Calculated properties

With PBEsol, we obtain for the Sn2CGe (10-10) surface (space group P63mc) (6.8 Å thick film) a work function φ of 4.40 eV.
With PBEsol, we obtain for the CoNiB2 (100) surface (space group Pmn21) (7.4 Å thick film) a work function φ of 5.34 eV.